Relaxed structures from a DFT study of C on Al's site at the threading screw (c-type) dislocation in AlN (P63mc)

They can include metastable forms and reference structures, such as a clean host or a free molecule. Learned potentials proposed many of the starting structures, and made any amorphous part.

The defect in the dipole's cell (Al335CN336, charge -1), relaxed in r2SCAN:
672
Lattice="17.0646 -18.8737 2.4891 20.2065 18.8737 -2.4891 0 0 9.9566" pbc="T T T"
N 26.652 11.669 -1.409
N 17.386 11.672 -1.323
N 15.873 14.321 -1.308
N 20.469 11.688 -1.197
N 23.562 11.686 -1.227
N 18.933 14.399 -1.086
Al 14.227 9.91 -1.025
N 22.027 14.396 -1.038
Al 26.675 9.866 -0.866
Al 15.794 7.234 -0.824
Al 17.352 9.888 -0.761
Al 15.805 12.545 -0.819
N 20.489 17.102 -0.782
Al 25.112 7.183 -0.741
Al 23.563 9.882 -0.684
Al 25.127 12.57 -0.666
Al 17.335 4.51 -0.557
Al 18.894 7.193 -0.645
Al 22.002 7.188 -0.618
Al 20.454 9.886 -0.647
Al 18.907 12.583 -0.612
Al 22.016 12.579 -0.564
Al 20.44 4.498 -0.468
Al 23.554 4.49 -0.52
Al 17.357 15.27 -0.496
Al 20.47 15.273 -0.377
Al 18.886 1.81 -0.237
Al 21.992 1.802 -0.234
N 34.398 1.816 -0.235
N 4.92 4.514 -0.108
N 31.215 1.874 0.029
Al 1.817 0.884 0.097
Al 4.91 0.885 0.095
Al 35.977 0.879 0.147
N 7.983 4.628 0.094
Al 26.624 -0.973 0.21
Al 14.105 -0.924 0.196
N 9.336 2.087 0.178
N 32.827 4.507 0.213
Al 7.948 0.931 0.254
Al 32.788 0.899 0.269
N 9.598 7.225 0.395
Al 15.761 -3.586 0.49
Al 25.074 -3.591 0.484
Al 6.46 3.604 0.48
N 11.157 9.915 0.532
N 11.068 -4.515 0.604
N 11.156 4.521 0.586
N 29.8 -4.475 0.656
Al 29.753 -1.464 0.727
Al 11.061 1.507 0.675
N 29.697 4.481 0.7
Al 12.663 -3.536 0.825
Al 7.982 6.365 0.802
N 12.707 7.221 0.756
Al 26.619 -6.296 0.861
Al 28.104 -3.668 0.863
Al 31.318 3.515 0.92
Al 9.449 3.786 0.882
N 28.184 7.178 0.889
N 14.258 9.914 0.877
N 12.867 1.973 1.036
N 26.637 9.867 1.035
N 7.988 -4.496 1.063
N 26.602 4.491 1.132
N 14.273 4.565 1.095
N 15.811 7.221 1.077
N 17.363 9.901 1.139
N 15.819 12.598 1.079
Al 11.133 -6.3 1.183
N 31.578 -1.957 1.156
N 9.573 -1.741 1.23
Al 11.116 6.323 1.163
N 25.076 7.184 1.156
N 23.544 9.89 1.217
N 25.101 12.589 1.236
Al 9.575 -9.01 1.326
Al 29.741 -6.257 1.257
N 28.1 1.784 1.32
N 17.333 4.479 1.342
Al 29.778 6.262 1.29
N 18.895 7.185 1.255
N 21.988 7.183 1.284
Al 12.671 9.019 1.312
N 20.452 9.892 1.253
N 18.916 12.602 1.287
N 22.008 12.597 1.336
N 4.917 -4.484 1.356
N 20.428 4.475 1.433
N 23.525 4.475 1.381
N 17.372 15.303 1.401
Al 9.572 -3.625 1.517
N 6.445 -1.78 1.535
Al 28.223 8.965 1.475
Al 14.221 11.71 1.473
N 20.47 15.299 1.522
Al 8.023 -6.312 1.559
Al 31.37 -3.661 1.638
N 15.755 1.752 1.577
N 25.035 1.771 1.56
Al 28.188 3.65 1.63
Al 12.697 3.694 1.557
Al 26.652 6.296 1.65
Al 14.229 6.358 1.574
Al 15.782 9.02 1.623
N 3.374 -1.774 1.678
N 34.462 -1.758 1.651
N 18.86 1.771 1.664
N 21.96 1.771 1.667
Al 25.105 8.977 1.726
Al 26.659 11.641 1.674
Al 17.325 6.304 1.813
Al 18.891 8.991 1.804
Al 22 8.987 1.84
Al 17.343 11.692 1.758
Al 15.784 14.38 1.773
Al 6.48 -3.615 1.924
Al 15.76 3.613 1.913
Al 20.436 6.293 1.914
Al 23.545 6.29 1.864
Al 20.452 11.685 1.88
Al 23.561 11.678 1.851
N 17.286 -0.93 1.984
N 20.403 -0.924 1.967
N 23.502 -0.931 1.99
N 1.815 0.924 1.998
N 4.915 0.93 2.001
N 35.968 0.929 2.043
Al 25.089 3.601 1.963
Al 18.9 14.382 1.993
Al 22.014 14.375 2.04
Al 3.372 -3.605 2.086
N 14.082 -0.976 2.116
N 26.565 -0.971 2.076
N 7.954 0.943 2.119
Al 18.87 3.603 2.072
Al 21.979 3.599 2.085
N 18.859 -3.614 2.249
Al 7.891 -0.885 2.23
Al 10.672 -0.711 2.21
Al 29.336 0.761 2.152
Al 14.123 0.95 2.186
Al 26.503 0.86 2.243
N 32.764 0.97 2.188
N 18.875 -14.374 2.335
N 21.973 -3.616 2.256
Al 32.814 -0.953 2.261
Al 4.909 -0.911 2.344
Al 17.3 0.911 2.331
Al 23.502 0.905 2.343
Al 20.466 17.068 2.293
N 15.75 -14.376 2.432
N 20.422 -6.297 2.428
N 15.743 -3.622 2.385
N 25.086 -3.63 2.386
Al 1.822 -0.911 2.388
N 29.527 -0.947 2.402
Al 35.988 -0.912 2.39
Al 20.41 0.909 2.359
N 10.977 1.006 2.439
N 6.479 3.627 2.387
N 17.314 -11.692 2.516
N 20.427 -11.677 2.482
N 18.87 -8.992 2.516
N 21.978 -8.975 2.544
N 17.311 -6.305 2.487
N 23.538 -6.301 2.516
N 23.524 -11.635 2.599
N 15.761 -9.011 2.632
N 14.197 -11.688 2.696
N 25.1 -8.979 2.721
N 14.204 -6.348 2.691
N 12.634 -3.688 2.73
N 28.188 -3.663 2.738
Al 15.729 -1.771 2.723
Al 18.853 -1.784 2.654
Al 21.958 -1.785 2.661
Al 3.362 1.784 2.68
N 9.554 3.707 2.741
N 8.027 6.339 2.703
N 26.651 -6.306 2.76
Al 25.045 -1.793 2.753
Al 6.442 1.791 2.777
Al 34.395 1.755 2.791
N 31.283 3.653 2.828
Al 17.322 -15.297 2.881
Al 20.427 -15.292 2.858
N 12.64 -9.006 2.89
Al 20.42 -4.479 2.9
Al 14.21 -15.304 3.046
Al 18.878 -12.598 3.034
N 11.073 -11.694 3.005
Al 17.32 -4.484 2.96
Al 23.526 -4.481 2.976
Al 9.493 1.862 3.045
Al 4.912 4.492 2.967
Al 15.773 -12.606 3.138
Al 21.974 -12.579 3.077
Al 17.331 -9.905 3.144
Al 20.427 -9.885 3.103
Al 18.877 -7.187 3.064
Al 21.974 -7.172 3.085
N 11.085 -6.315 3.084
Al 28.13 -1.823 3.087
N 11.157 6.293 3.064
Al 23.518 -9.855 3.214
N 9.534 -9.004 3.225
Al 15.786 -7.216 3.192
N 29.786 -6.253 3.157
Al 14.238 -4.548 3.175
Al 26.62 -4.491 3.24
Al 7.979 4.537 3.225
N 29.733 6.28 3.192
N 12.708 8.99 3.213
Al 14.228 -9.907 3.328
Al 25.078 -7.176 3.258
Al 12.721 -1.966 3.318
Al 32.887 4.504 3.269
Al 12.67 -12.605 3.386
N 9.43 -3.73 3.386
Al 31.37 1.908 3.387
N 28.193 8.973 3.376
N 14.264 11.69 3.371
Al 26.636 -9.853 3.464
Al 12.678 -7.218 3.48
N 7.963 -6.339 3.46
N 31.351 -3.526 3.539
N 12.664 3.533 3.454
N 28.067 3.716 3.489
N 14.244 6.284 3.469
Al 9.567 7.215 3.466
N 15.805 8.988 3.521
Al 11.122 -9.915 3.63
Al 28.192 -7.155 3.568
N 26.604 6.32 3.551
N 25.082 8.987 3.627
Al 11.127 9.919 3.612
N 26.642 11.659 3.575
Al 11.102 -4.528 3.67
Al 29.726 -4.454 3.741
Al 11.072 4.515 3.684
N 17.34 6.275 3.713
N 18.905 8.978 3.704
N 21.997 8.983 3.741
N 17.374 11.68 3.654
N 15.847 14.37 3.66
Al 9.569 -7.224 3.844
N 6.44 -3.58 3.835
N 10.965 -1.368 3.804
N 29.595 1.341 3.795
N 15.775 3.568 3.804
Al 29.754 4.485 3.775
N 20.437 6.276 3.813
N 23.527 6.279 3.766
Al 12.66 7.212 3.846
N 20.464 11.69 3.781
N 23.557 11.693 3.752
N 25.055 3.582 3.869
N 18.929 14.397 3.893
N 22.026 14.4 3.941
N 3.355 -3.576 3.986
N 18.871 3.576 3.97
N 21.966 3.575 3.984
Al 28.219 7.182 3.962
Al 14.223 9.907 3.956
N 7.914 -0.867 4.077
N 14.111 0.868 4.1
N 26.522 0.874 4.094
Al 14.19 4.499 4.149
Al 26.666 9.863 4.117
Al 15.794 12.578 4.147
Al 7.975 -4.604 4.18
Al 9.292 -2.061 4.208
N 4.897 -0.876 4.244
N 32.872 -0.843 4.162
N 17.291 0.877 4.224
N 23.489 0.879 4.241
Al 15.77 7.205 4.154
Al 25.088 7.208 4.241
Al 17.339 9.889 4.214
N 20.495 17.104 4.191
N 1.818 -0.878 4.286
N 35.994 -0.873 4.28
N 20.403 0.881 4.257
Al 12.444 1.772 4.256
Al 27.955 2.014 4.271
Al 26.602 4.574 4.252
Al 18.879 7.192 4.331
Al 20.446 9.888 4.331
Al 23.554 9.891 4.296
Al 25.125 12.574 4.313
Al 4.912 -4.509 4.434
Al 17.303 4.501 4.418
Al 21.988 7.193 4.362
Al 18.902 12.583 4.365
Al 22.013 12.583 4.414
Al 31.353 -1.848 4.512
Al 20.421 4.499 4.51
Al 23.526 4.501 4.459
Al 17.356 15.28 4.475
N 15.793 -1.828 4.618
N 18.872 -1.814 4.553
N 21.97 -1.813 4.559
N 25.075 -1.815 4.644
N 3.394 1.812 4.58
Al 15.693 1.807 4.596
Al 20.47 15.276 4.599
Al 6.444 -1.811 4.673
Al 34.407 -1.802 4.689
N 6.528 1.815 4.679
Al 18.845 1.81 4.734
Al 25.045 1.809 4.679
N 34.458 1.82 4.688
N 17.32 -15.262 4.781
N 20.435 -15.259 4.759
N 20.429 -4.501 4.8
Al 3.363 -1.81 4.763
Al 21.956 1.809 4.751
N 14.196 -15.262 4.943
N 18.88 -12.579 4.934
N 17.322 -4.513 4.86
N 23.551 -4.499 4.878
N 28.199 -1.852 4.915
N 9.707 1.866 4.903
N 4.945 4.505 4.87
N 15.762 -12.583 5.039
N 21.991 -12.564 4.979
N 17.328 -9.903 5.044
N 20.436 -9.882 5.004
N 18.879 -7.198 4.965
N 21.992 -7.183 4.986
Al 20.422 -0.885 5.046
N 23.547 -9.863 5.114
N 15.784 -7.239 5.091
N 14.262 -4.626 5.071
N 26.68 -4.509 5.132
Al 17.333 -0.883 5.056
Al 23.522 -0.886 5.069
Al 1.833 0.885 5.076
Al 4.946 0.883 5.084
Al 36.008 0.881 5.116
N 8.061 4.528 5.116
Al 17.321 -17.094 5.188
N 14.208 -9.895 5.228
N 25.113 -7.187 5.157
N 12.91 -2.085 5.152
Al 14.298 -0.928 5.224
Al 26.666 -0.918 5.161
Al 8.138 0.927 5.183
N 31.506 1.962 5.229
N 32.881 4.558 5.168
N 12.648 -12.563 5.282
Al 18.88 -3.581 5.328
Al 21.984 -3.579 5.335
Al 32.972 0.897 5.309
Al 18.877 -14.397 5.413
N 26.672 -9.87 5.363
N 12.648 -7.222 5.383
N 9.612 7.216 5.364
Al 15.769 -14.407 5.508
N 11.09 -9.907 5.531
N 28.24 -7.18 5.467
Al 20.431 -6.277 5.507
Al 15.785 -3.601 5.451
Al 25.097 -3.571 5.473
Al 6.484 3.588 5.475
N 11.16 9.915 5.512
Al 17.331 -11.705 5.594
Al 20.428 -11.686 5.56
Al 18.881 -8.99 5.593
Al 21.978 -8.969 5.625
Al 17.335 -6.294 5.561
Al 23.538 -6.27 5.597
N 11.09 -4.519 5.569
N 29.821 -4.479 5.63
N 11.177 4.517 5.577
Al 23.517 -11.657 5.687
Al 15.792 -9.017 5.713
N 9.54 -7.217 5.745
Al 11.186 -1.501 5.654
Al 29.832 1.137 5.651
N 29.729 4.487 5.665
N 12.703 7.211 5.743
Al 14.23 -11.696 5.772
Al 25.085 -8.965 5.801
Al 14.265 -6.361 5.784
Al 26.646 -6.263 5.838
Al 28.214 -3.502 5.8
Al 9.582 3.541 5.803
Al 8.023 6.311 5.774
Al 12.797 -3.782 5.859
Al 31.403 3.661 5.937
N 28.19 7.187 5.864
N 14.258 9.908 5.855
Al 12.677 -9.014 5.968
N 9.382 -1.97 6.02
N 14.26 4.497 6.032
N 15.804 7.201 6.05
N 26.649 9.887 6.017
N 15.842 12.571 6.046
Al 11.122 -11.704 6.089
Al 11.131 -6.318 6.149
N 7.974 -4.562 6.084
N 28.091 1.859 6.103
N 25.083 7.193 6.142
N 17.366 9.885 6.113
Al 29.744 -6.239 6.242
N 12.675 1.745 6.199
N 26.624 4.512 6.154
Al 11.114 6.304 6.153
N 18.897 7.182 6.232
N 20.457 9.889 6.232
N 23.55 9.895 6.197
N 25.114 12.599 6.212
Al 9.576 -9.011 6.303
N 4.915 -4.477 6.334
N 31.465 -1.781 6.318
N 17.334 4.483 6.321
Al 29.78 6.268 6.263
N 21.992 7.183 6.263
Al 12.673 9.013 6.291
N 18.926 12.592 6.266
N 22.018 12.596 6.314
N 20.433 4.475 6.411
N 23.532 4.475 6.36
Al 14.23 11.706 6.441
N 17.406 15.295 6.385
Al 9.55 -3.689 6.542
N 15.803 1.781 6.501
Al 12.675 3.628 6.486
Al 14.224 6.315 6.527
Al 28.231 8.975 6.454
N 20.492 15.297 6.499
Al 8.017 -6.353 6.562
Al 31.336 -3.564 6.614
N 6.494 -1.75 6.569
N 34.486 -1.764 6.58
N 18.878 1.775 6.635
N 25.088 1.763 6.576
Al 28.217 3.607 6.589
Al 26.664 6.31 6.642
Al 15.78 9.006 6.595
N 3.389 -1.77 6.664
N 21.978 1.772 6.651
Al 25.114 8.989 6.707
Al 17.357 11.672 6.733
Al 26.683 11.673 6.652
Al 15.836 14.328 6.749
Al 17.327 6.304 6.791
Al 23.551 6.291 6.843
Al 18.896 8.986 6.782
Al 22.005 8.987 6.819
Al 23.573 11.683 6.829
Al 6.486 -3.609 6.904
N 20.421 -0.923 6.947
Al 15.767 3.617 6.89
Al 25.103 3.6 6.94
Al 20.44 6.293 6.892
Al 20.462 11.681 6.859
N 17.329 -0.929 6.962
N 23.516 -0.928 6.965
N 26.61 -0.933 7.05
N 1.841 0.926 6.976
N 4.959 0.932 6.979
N 36.013 0.933 7.018
Al 18.876 3.605 7.046
Al 18.926 14.37 6.969
Al 22.034 14.373 7.017
N 17.346 -17.06 7.086
Al 3.376 -3.601 7.068
N 14.293 -0.939 7.088
N 8.163 0.979 7.103
Al 21.988 3.599 7.066
N 18.873 -3.615 7.229
N 21.984 -3.614 7.235
Al 8.125 -0.946 7.174
Al 32.92 -0.914 7.242
Al 11.566 0.723 7.179
Al 14.352 0.889 7.197
Al 26.707 0.93 7.178
N 32.972 0.938 7.167
N 18.887 -14.376 7.313
Al 4.947 -0.909 7.326
Al 17.339 0.913 7.305
Al 20.43 0.91 7.336
Al 23.541 0.906 7.316
Al 20.517 17.064 7.274
N 15.767 -14.375 7.409
N 20.43 -6.3 7.407
N 15.766 -3.625 7.357
N 25.102 -3.611 7.37
N 11.275 -0.995 7.412
Al 1.835 -0.909 7.365
Al 36.001 -0.909 7.365
N 30.053 0.674 7.401
N 6.501 3.624 7.371
N 17.323 -11.691 7.494
N 20.438 -11.681 7.462
N 18.876 -8.995 7.494
N 21.989 -8.982 7.524
N 17.32 -6.309 7.463
N 23.548 -6.296 7.496
N 23.55 -11.663 7.584
N 15.768 -9.005 7.613
Al 18.877 -1.784 7.637
Al 21.974 -1.783 7.639
N 14.211 -11.671 7.673
N 25.109 -8.977 7.699
N 14.22 -6.335 7.685
N 26.67 -6.288 7.732
N 12.692 -3.702 7.718
N 28.25 -3.579 7.695
Al 15.802 -1.788 7.745
Al 25.074 -1.765 7.708
Al 3.389 1.784 7.655
Al 6.514 1.773 7.712
N 9.611 3.69 7.708
N 8.041 6.35 7.665
Al 20.443 -15.293 7.836
Al 34.467 1.765 7.82
N 31.309 3.605 7.797
Al 17.335 -15.298 7.86
N 12.644 -8.998 7.869
Al 17.333 -4.491 7.935
Al 20.431 -4.481 7.878
Al 4.923 4.485 7.949
Al 14.232 -15.302 8.019
Al 18.885 -12.599 8.013
N 11.085 -11.685 7.991
Al 18.884 -7.19 8.042
Al 23.54 -4.473 7.952
Al 12.752 -1.856 8.018
Al 28.152 -1.735 7.993
Al 15.781 -12.602 8.115
Al 21.987 -12.587 8.059
Al 17.336 -9.904 8.124
Al 20.434 -9.888 8.081
Al 21.984 -7.176 8.063
N 11.09 -6.289 8.05
N 29.787 -6.245 8.147
C 29.648 -0.406 8.055
Al 31.406 1.733 8.115
N 11.161 6.316 8.054
Al 23.533 -9.87 8.19
N 9.541 -8.986 8.204
Al 15.796 -7.213 8.179
Al 25.092 -7.167 8.229
Al 14.267 -4.532 8.202
Al 26.662 -4.457 8.172
Al 8.007 4.551 8.154
N 29.737 6.241 8.166
N 12.711 9.002 8.19
Al 14.234 -9.897 8.309
Al 9.521 1.969 8.3
Al 32.889 4.465 8.274
N 14.268 11.69 8.342
Al 12.694 -12.577 8.372
Al 26.641 -9.862 8.44
N 9.584 -3.528 8.44
N 12.816 3.732 8.356
N 14.284 6.339 8.428
Al 9.568 7.22 8.449
N 28.198 8.96 8.354
Al 12.682 -7.208 8.454
Al 28.196 -7.152 8.546
N 8.004 -6.282 8.457
N 31.433 -3.617 8.499
N 28.189 3.505 8.508
N 26.642 6.267 8.537
N 15.817 9.005 8.496
Al 11.125 -9.905 8.611
Al 11.143 4.53 8.643
N 25.097 8.973 8.604
Al 11.125 9.917 8.589
Al 11.175 -4.509 8.667
Al 29.766 -4.435 8.711
N 17.354 6.284 8.694
N 23.542 6.269 8.742
N 18.914 8.976 8.683
N 22.005 8.978 8.719
Al 9.588 -7.205 8.835
N 6.473 -3.566 8.795
N 11.278 1.374 8.779
N 15.807 3.581 8.801
N 25.084 3.56 8.836
Al 29.815 4.44 8.759
N 20.449 6.273 8.792
Al 12.677 7.227 8.812
N 18.894 3.576 8.947
Al 28.235 7.165 8.947
N 3.378 -3.576 8.966
N 14.331 0.87 9.045
N 21.988 3.572 8.964
Al 8.058 -4.495 9.137
N 8.137 -0.865 9.089
N 33.13 -0.832 9.121
N 30.34 -0.724 9.145
N 26.683 0.853 9.104
Al 14.272 4.606 9.148
Al 9.803 -1.768 9.247
N 4.96 -0.875 9.219
N 17.351 0.878 9.205
N 20.433 0.878 9.235
N 23.536 0.869 9.212
Al 12.952 2.064 9.179
Al 26.665 4.491 9.202
Al 31.699 -1.913 9.299
N 1.858 -0.878 9.262
N 36.07 -0.871 9.264
Al 4.945 -4.499 9.409
Al 28.178 1.853 9.426
N 18.85 -1.812 9.538
N 21.964 -1.814 9.538
Al 6.555 -1.804 9.587
N 15.715 -1.813 9.647
N 25.064 -1.827 9.608
N 3.368 1.815 9.554
N 6.451 1.83 9.608
Al 15.803 1.813 9.638
Al 25.113 1.79 9.617
N 20.447 -15.259 9.735
Al 3.408 -1.809 9.733
Al 34.53 -1.81 9.71
N 17.332 -15.26 9.761
N 17.297 -4.505 9.838
N 20.417 -4.499 9.778
N 14.217 -15.264 9.921
N 18.882 -12.576 9.913
N 18.869 -7.194 9.944
N 23.534 -4.505 9.852
N 28.106 -1.999 9.926
N 12.536 -1.864 9.876
N 15.765 -12.578 10.015
N 21.995 -12.569 9.959
N 17.32 -9.893 10.023
N 20.433 -9.882 9.982
N 21.983 -7.185 9.963
Al 17.298 -0.881 10.046
Al 20.413 -0.886 10.024
Al 23.519 -0.891 10.046
N 23.543 -9.866 10.088
N 15.758 -7.21 10.076
N 25.099 -7.2 10.129
N 26.633 -4.561 10.075
N 14.182 -4.526 10.093
Al 17.347 -17.093 10.17
N 14.202 -9.895 10.208
N 12.652 -12.587 10.271
N 26.669 -9.868 10.342
Al 18.865 -3.581 10.306
Al 21.972 -3.581 10.312
Al 18.886 -14.395 10.391
N 12.634 -7.214 10.352
N 28.231 -7.181 10.448
Al 15.778 -14.4 10.486
Al 20.429 -11.686 10.538
N 11.088 -9.913 10.51
Al 17.323 -6.286 10.544
Al 20.424 -6.277 10.484
Al 17.33 -11.699 10.572
Al 18.877 -8.987 10.571
Al 21.974 -8.971 10.6
Al 23.528 -6.276 10.572
Al 23.521 -11.659 10.656
Al 15.78 -9.002 10.691
N 9.544 -7.211 10.732
Al 14.229 -11.701 10.754
Al 25.078 -8.973 10.777
Al 14.224 -6.307 10.756
Al 12.673 -9.007 10.946
Al 11.122 -11.716 11.063
N 17.324 -17.06 12.07
